We ran transition-state theory on r2SCAN+rVV10 on the reaction Si-OH + CH3OH → Si-OCH3 + H2O of one molecule with one Si-OH bond in a-SiO₂ with OH:Si = 1:6 (Si₃₆O₇₅H₆ cell) (one site selected for low TS energy, d(Si–O) = 1.61 Å, ∠Si–O–H = 121°, attacked Si with 4 O neighbors, leaving O with 1 H and 1 Si) (remark: not checked against measurements; the glass is a bond-switching model; may be several orders of magnitude too high; the highest of 2 saddles; includes a lasting rearrangement of the glass; no tunnelling or back reaction) and found that its log10 of the reaction rate per bond in s⁻¹ at 25 °C, in equilibrium with the gas at 1 bar is -7.4.
We ran transition-state theory on r2SCAN+rVV10 on the reaction Ca-O + NH3 → Ca-NH2 + H-O of one molecule with one Ca-O bond in amorphous CaMgSi₂O₆ network (typical Ca–O bond of 2.36 Å, with 6 O around the attacked Ca and 1 Si, 1 Mg and 1 Ca on the leaving O, at angles of 104° and 129° to the bond) (remark: not checked against measurements; a learned potential made the glass; other bonds change too; may be several orders of magnitude too high; the search is unsure in glasses with a metal; the attacked bond doesn't fully break; no tunnelling or back reaction) and found that its log10 of the reaction rate per bond in s⁻¹ at 25 °C, in equilibrium with the gas at 1 bar is -28.6.
We ran transition-state theory on r2SCAN+rVV10 on the reaction Zn-O + H2 → Zn-H + H-O of one molecule with one Zn-O bond in amorphous ZnSnO3 (at one 2.07 Å bond picked for a low transition state, with the attacked Zn bonded to 4 O, and the leaving O to 3 Zn and 1 Sn at angles of 97°, 111° and 125° to the bond) (remark: not checked against measurements; a learned potential made the glass; other bonds change too; may be several orders of magnitude too high; the search is unsure in glasses with a metal; reducing the cations instead may be far more favourable; includes a lasting rearrangement of the glass; no tunnelling or back reaction) and found that its log10 of the reaction rate per bond in s⁻¹ at 25 °C, in equilibrium with the gas at 1 bar is -7.3.